TASK run on V_Si near the interface of SiO2 on the 4H polytype of SiC, (11-20) face, 4H-SiC region, 5.3 Å from interface no. 1, 4 C in the site's first coordination shell (remark: one site in one model; the defect moves or rebonds away from this site; the same calculation in HSE06 missed its lab check) finished: E(+2/+1) − EV in terms of the 4H-SiC valence band edge = 1.03 eV, E(+1/-1) − EV in terms of the 4H-SiC valence band edge = 1.34 eV
HSE06+D3(BJ)//r²SCAN+rVV10 run on a 2-atom Ir cluster on bare monoclinic WO3(001), unreacted with the surface (remark: the same calculation in r2SCAN+rVV10 missed its lab check; an atom lies within the surface) finished: total energy difference, heaped or upright configuration minus flat-lying configuration = 0.38 eV
PBEsol ΔSCF on r²SCAN+rVV10 geometries run on β-Si3N4(0001) surface with 6.0 OH and 6.0 NH groups per nm², N atom (in C8H25N4Ti; bonded to 2 C and Ti; one of 3 alike) of reacted Ti(NMe2)4 (turned into C8H25N4Ti (with H from the slab, on O)), adsorbed at a surface density of 0.67 × 10¹⁴ per cm² (remark: not checked against measurements; the surface is metastable, as it has a lower form; other products may be lower) finished: N 1s binding energy shift relative to N bonded to 2 C and Ti in gas-phase TDMAT = 0.05 eV
r²SCAN-D4//ωB97X-D3(BJ) run on the gas-phase protolysis Co(tmeda)Cl2 + CH3CH(CH3)OH → Co(CH3CH(CH3)O)(tmeda)Cl + HCl, tmeda: tetramethylethylenediamine (remark: the same calculation in ωB97M-V missed its lab check on transition metals' reaction enthalpies) finished: ΔrH(298 K) = 81.0 kJ/mol
DFT-LDA run on ZrSSe(Se-Zr-S)/ZrS2 in AbC BcA stacking, ZrSSe on top and its atoms listed from the bottom, bottom-up stacking notation, uppercase anions, strained into a commensurate 1×1 cell (remark: not checked against measurements) finished: E_VBM − E_vac (top side) = -5.822 eV, CBM vs. vacuum (top surface) = -5.547 eV
transition-state theory on RPBE//r²SCAN+rVV10 run on chlorinated α-Al2O3(0001) with 5.1 terminal Cl/nm² and 5.1 bridging OH/nm², reaction O-H* + ZrCp(NMe2)3 → O-Zr(C5H5)(NMe2)2* + HNMe2 (first ligand exchange), 1.37 nm² simulation cell (remark: r2SCAN+rVV10 missed its lab check on barriers; a higher saddle may lie on the way; a lower path may exist; the saddle covers only a later part of the step) finished: log10 of the rate coefficient in s⁻¹ for the barrier crossing out of an intermediate at 100 °C = -69.3, log10 of the rate coefficient in s⁻¹ for the barrier crossing out of an intermediate at 200 °C = -51.9, log10 of the rate coefficient in s⁻¹ for the barrier crossing out of an intermediate at 300 °C = -40.6, log10 of the rate coefficient in s⁻¹ for the barrier crossing out of an intermediate at 400 °C = -32.6
PBEsol on rescaled r²SCAN geometries run on Sc-Al compound ScAl (Pm-3m, no. 221), freestanding (111) thin film (t = 0.49 nm), 5 atomic layers, Al-terminated on both sides, T = 300 K, transport along [10-1] (remark: not checked against measurements; partly reconstructed from the ideal cut; functionals differ widely on its moments) finished: ballistic conductance divided by width (Gb/W) = 3.46 G₀/nm, Sharvin conductance per unit area = 0.555 ×10¹⁵ S/m², Sharvin conductance per unit area relative to the bulk value = 1.46, conductivity relative to bulk at the same constant relaxation time = 0.982
ωB97X-D3(BJ) run on protolytic cleavage of a ligand from TiI4 by CH3C(O)OH yielding Ti(CH3C(O)O)I3 and HI in the gas phase finished: distance between the Ti and I atoms of the reacting bond in the first reactant = 2.49 Å, Mayer bond index for the Ti-I bond that reacts in the first reactant = 1.33, first reactant's Hirshfeld charge on titanium = 0.17 e, H–O bond length (reacting bond, second reactant) = 0.97 Å, MBO of the reacting H–O bond in reactant 2 = 0.95
r²SCAN+rVV10 run on AlN(10-10), with one OH on each top Al and one H on each top N, surface O atom (bonded to W of the adsorbate; accepting an H bond from O; 1.6 Å above the adsorbate-free surface's top heavy atom) beside reacted WF6 (turned into F6OW (with O from the slab, on Al)), coverage 1.08 per nm² (remark: the surface is metastable, as it has a lower form; other products may be lower) finished: r(O_surf–W_ads) = 1.72 Å, r(H···A) as hydrogen-bond acceptor from O–H = 1.72 Å
transition-state theory with Eckart tunneling on PW6B95-D3(BJ)//ωB97X-D3(BJ) run on vapor-phase abstraction reaction of (ethylcyclopentadienyl)dicarbonylrhodium with NH2 to Rh(cyclo[C(CH2CH2)CHCHCHCH])(CO)2 + NH3 (remark: not checked against measurements) finished: log10(k∞/cm³ molecule⁻¹ s⁻¹) at 100 °C = -16.4, log10(k∞/cm³ molecule⁻¹ s⁻¹) at 200 °C = -15.9, log10(k∞/cm³ molecule⁻¹ s⁻¹) at 300 °C = -15.6, log10(k∞/cm³ molecule⁻¹ s⁻¹) at 400 °C = -15.2
RPBE//r²SCAN+rVV10 run on α-PdCl2(110), reaction Pd* + 2 Cl* + PEt3(g) → Pd vacancy + PdCl2(PEt3)(g) at a top Pd atom (originally bonded to 4 Cl), 1.55 nm² cell (remark: not checked against measurements) finished: ΔE_overall per atom removed = -0.26 eV
RPBE//rev-vdW-DF2 run on Al(CH3CH(CH2)CH3)Cl_ads → Al(CH3CH(CH2)CH3)_ads + Cl_ads on Al-terminated D023-ZrAl3(110) (remark: this method puts whole depositions too far uphill) finished: energy of reaction with all species adsorbed separately = -0.04 eV
optB88-vdW//rev-vdW-DF2 run on NH2NH adsorbed on ethylbenzene-precovered Ru(10-15) (1.8 PhEt/nm²), 1.69 nm² cell, PhEt: ethylbenzene (remark: the same calculation in rev-vdW-DF2 missed its lab check on clean surfaces; the clean surface was searched harder than the layer; the clean surface's cell may differ in width) finished: adsorption energy penalty vs. the clean surface (positive = weaker binding) = 0.33 eV
r²SCAN on r²SCAN+rVV10 geometries run on amorphous MgSiO3 network, one Ne atom (remark: not checked against measurements; a learned potential made the glass; in some cells counted from a lower form of the glass) finished: solution energy at the most stable site (relative to the free gas, negative if bound, median of 5 cells) = 0.08 eV
HSE06 ΔSCF run on bilayer of a-ZrO2 on top of a-Al2O3, O atom (bonded to 3 Al at 1.80 to 1.95 Å and 1 Zr at 2.49 Å; 2.2 Å from the defect's centre; 1.8 Å into the amorphous Al2O3 from the interface) at an O vacancy (charge 0; 3.0 Å into the amorphous Al2O3 from the interface) in a stack (remark: atoms' shifts narrowly missed their lab check; one small model of the interface) finished: ΔEB(O 1s) relative to the same atom in the defect-free system = 0.03 eV
rev-vdW-DF2 run on reaction Ru(dmbd)(CO)3* → Ru(CO)3* + dmbd* on Al-terminated RuAl(100) precovered with 1.2 dmbd per nm², 1.61 nm² cell, dmbd: 2,3-dimethylbutadiene (remark: this method missed its lab check on clean surfaces' barriers; any barrier to entering the layer is left out) finished: transition-state level on the energy profile, with the gas-phase reactant as zero = -0.61 eV
r2SCAN meta-GGA run on amorphous oxide of In and Ga in the atomic ratio 3:1, O atom (bonded to 3 In; 3.73 Å from the defect) at an O vacancy (charge +2; the missing O was bonded to 3 In and 1 Ga; nearest metals In at 2.2 Å, Ga at 2.2 Å, In at 2.3 Å, In at 2.5 Å and In at 3.3 Å) (remark: such values missed their lab check; a learned potential made the glass; the structure isn't a minimum in HSE06) finished: C_Q(¹⁷O) = 3.94 MHz, η (EFG) = 0.55
RPBE//rev-vdW-DF2 run on reaction Hf(N(CH3)2)3(Cp)* → Hf(cyclo[CCHCHCHCH])(N(CH3)2)3* + H* on Hf/N-terminated HfN(100) (remark: the reactant is unbound in this method, so this means little) finished: forward activation barrier from the adsorbed reactant = 0.61 eV
DFT (PBEsol) run on Au/Al(111) (single adatom, 1.5% biaxial compression) (remark: the same calculation in r2SCAN+rVV10 missed its lab check on metal adatoms) finished: adsorption energy referenced to the isolated gas-phase atom (negative if bound) = -3.717 eV
r2SCAN meta-GGA run on amorphous In-Ga-Zn oxide (In:Ga:Zn = 1:3:6), O atom (bonded to 2 Ga and 1 Zn; 2.64 Å from the defect) at an O vacancy with one H 3.7 Å away (charge -1; as H on metal; the missing O was bonded to 1 Ga and 3 Zn; the metals nearest to the vacant site are Ga at 1.3 Å, Ga at 1.7 Å, Zn at 2.3 Å, Zn at 3.3 Å and Zn at 3.4 Å) (remark: not checked against measurements; a learned potential made the glass; metals trap two of the electrons, and in HSE06 such forms are almost never as stable as charge +1; without the cell's charged background, about 0.2 eV higher per unit of positive charge; with the core hole its sign may differ) finished: O 1s binding energy shift without final-state effects, relative to the O average in the defect-free film = 0.03 eV, O 1s binding energy shift in the initial-state approximation, relative to the same atom without the defect = 0.14 eV
HSE06 ΔSCF on r²SCAN geometries run on zinc-blende GaP (F-43m), vacancy of Ga next to a vacancy of P, charge 0, atom: P with 3 Ga at 2.31 to 2.33 Å, 2.1 Å from the defect (remark: such values missed their lab check, which had only other elements; one k-point can split like atoms by about 0.3 eV) finished: ΔEB(P 2p) relative to the perfect crystal = -0.94 eV
HSE06 (partly with r²SCAN force constants) + T-matrix and Boltzmann transport run on monoclinic ZrO2 (P21/c), vacancy on O's site, threefold O site, charge +2, no free-carrier scattering, averaged over directions (remark: the same calculation in r2SCAN missed its lab check on dopants that give free carriers; the defect's scattering is probably a little low; the host's anharmonic force constants fit less well than usual; a lower structure may have been missed; this charge state may not be the stable one) finished: 300 K lattice thermal conductivity at a defect density of 1E21 cm-3 = 5.07 W m⁻¹ K⁻¹
r²SCAN with a full core hole run on amorphous In-Ga-Zn oxide (In:Ga:Zn = 10:1:1), O atom (neighbours Ga at 1.85 Å (which has 4 O), Zn at 2.07 Å (5 O), In at 2.12 Å (4 O); 3.01 Å from the defect) at an O vacancy (charge 0; the missing O was bonded to 3 In and 1 Ga; nearest metals Ga at 1.7 Å, In at 1.9 Å, In at 2.4 Å, In at 2.9 Å and In at 3.5 Å) (remark: such values missed their lab check; a learned potential made the glass) finished: defect-induced shift of the same atom's O K-edge onset = -0.33 eV, O K-edge NEXAFS centroid shift referenced to the same atom without the defect = 0.04 eV
r2SCAN meta-GGA run on amorphous indium gallium zinc oxide with an atomic ratio of In:Ga:Zn = 2:1:2, O atom (bonded to 1 In and 3 Zn; 2.96 Å from the defect) at two interstitial H from a split H2 (charge 0; as one H on metal and a hydroxyl; the metals nearest to either H are Zn at 1.6 Å, In at 2.7 Å, In at 2.8 Å, Zn at 2.8 Å and In at 3.1 Å) (remark: not checked against measurements; a learned potential made the glass; with the core hole its sign may differ) finished: O 1s binding energy shift without final-state effects, relative to the O average in the defect-free film = -0.07 eV, O 1s binding energy shift in the initial-state approximation, relative to the same atom without the defect = -0.55 eV
LAK with a full core hole on r²SCAN geometries run on amorphous InGaZnO4 of low density (5.24 g/cm³), O atom (neighbours Ga at 1.83 Å (which has 4 O), Zn at 1.90 Å (3 O), In at 2.08 Å (6 O); 2.93 Å from the defect) at an O vacancy (charge 0; the missing O was bonded to 2 Ga and 2 Zn; nearest metals Ga at 1.5 Å, Ga at 1.6 Å, Zn at 2.5 Å, Zn at 3.3 Å and Zn at 3.6 Å), 1 eV broadening, energy scale calibrated to ZnO's measured peak (remark: not checked against measurements; a learned potential made the glass) finished: O K-edge XANES peak height (absolute cross section, peak 1 of 2) = 0.81 Mb, σ_peak (O K-edge, 2nd of 2 peaks) = 0.98 Mb
HSE06 on r²SCAN geometries run on amorphous indium gallium zinc oxide with an atomic ratio of In:Ga:Zn = 3:2:1, O atom (bonded to 2 In and 2 Zn; 3.80 Å from the defect) at an O vacancy (charge 0; the missing O was bonded to 1 In, 1 Ga and 1 Zn; nearest metals In at 1.8 Å, Ga at 2.5 Å, Zn at 2.6 Å, Zn at 2.7 Å and In at 3.3 Å) (remark: such values missed their lab check; a learned potential made the glass; it may ionize in a larger cell) finished: C_Q(¹⁷O) = -3.25 MHz
r2SCAN meta-GGA run on cubic zinc telluride, vacancy-H pair (v_Zn–H_i), lowest-energy configuration for each charge state (remark: not checked against measurements) finished: lowest eigenvalue of the elastic dipole tensor in charge state -1, with the Fermi level at the VBM (positive for lattice expansion) = -3.6 eV, elastic dipole tensor, middle principal component, q = -1, EF at VBM, positive if the defect expands the lattice = -1.8 eV, highest principal component of the elastic dipole tensor, P_max (charge state -1, Fermi level at the valence band maximum, positive for expansion of the host) = -1.8 eV
PBEsol on HSE06 geometries run on C (carbon) (Fd-3m, no. 227), Al-B pair (AlC–BC), charge -1, spin 1/2, about C3v symmetry, nucleus: Al with 3 C at 1.78 Å and 1 B at 1.86 Å, part of the defect, 1.86 Å from the atom with the most spin finished: ²⁷Al nuclear quadrupole coupling constant (NQCC) = 14.3 MHz, N↑ − N↓ in the atom's Voronoi cell = 0.158 electrons
HSE06-D3(BJ)//r²SCAN+rVV10 with a ωB97M-V cluster correction run on α-SiO2 (cristobalite) (101) with 4.9 surface Si-CH3 moieties per nm², etch step (*O)3Si(CH3) + HF(g) + HF(g) → (*O)2SiF(CH3) + *OH + HF(g) (HF breaking the Si-O back bond, with a second HF as the proton's relay), lateral cell size: 1.63 nm² (remark: r2SCAN+rVV10 missed its lab check on barriers; a higher saddle may lie on the way; the saddle covers only a later part of the step; the saddle covers only part of the step) finished: energy barrier for the back reaction from the adsorbed product complex = 0.07 eV
r2SCAN meta-GGA run on amorphous indium gallium zinc oxide with an atomic ratio of In:Ga:Zn = 5:1:3, O atom (bonded to 2 In and 2 Zn; 2.68 Å from the defect) at an O vacancy holding one H (charge -1; as H on metal; the missing O was bonded to 1 In, 1 Ga and 1 Zn; nearest metals Zn at 1.5 Å, In at 2.1 Å, Ga at 2.5 Å, Zn at 3.3 Å and Zn at 3.4 Å) (remark: such values missed their lab check; a learned potential made the glass; it may ionize in a larger cell; metals trap two of the electrons, and in HSE06 such forms are almost never as stable as charge +1) finished: C_Q(¹⁷O) = 2.64 MHz, η (EFG) = 0.54
r²SCAN with half a core hole run on amorphous Ga2O3, O atom (of a hydroxyl; neighbours Ga at 1.85 Å (which has 4 O), Ga at 1.93 Å (5 O); H at 1.021 Å; 1.02 Å from the defect) at interstitial H (charge +1; as a hydroxyl; nearest metals Ga at 2.3 Å, Ga at 2.3 Å, Ga at 2.5 Å, Ga at 2.5 Å and Ga at 3.1 Å), 1 eV broadening, energy scale calibrated to ZnO's measured peak (remark: not checked against measurements; a learned potential made the glass) finished: O K-edge XANES peak height (absolute cross section, peak 1 of 3) = 0.70 Mb, σ_peak (O K-edge, 2nd of 3 peaks) = 0.95 Mb, oxygen K-edge X-ray absorption cross section at peak 3 of 3 = 1.42 Mb
r²SCAN molecular dynamics run on initially bare amorphous HfO2, then modified (O replaced by 2 Br: 0.8 per nm²), recoil ejection of Hf from the surface, kick along the outward normal to the Hf atom, which has 5 Hf-O and 1 Hf-Br bonds to the surface and lies 1.65 Å below the highest atom, 1.19 nm² cell at 0 K, one trajectory after a recoil of 19.2 eV, the departing fragment being the kicked atoms with any ligands that hung on them, less any that have broken away (remark: a learned potential made the glass) finished: backward pull on the departing fragment at 109.49 fs = 1.31 eV/Å, backward pull on the departing fragment at 145.04 fs = -0.13 eV/Å, backward pull on the departing fragment at 184.38 fs = -1.48 eV/Å, backward pull on the departing fragment at 212.8 fs = 0.64 eV/Å, backward pull on the departing fragment at 244.82 fs = -0.98 eV/Å, backward pull on the departing fragment at 286.74 fs = 0.36 eV/Å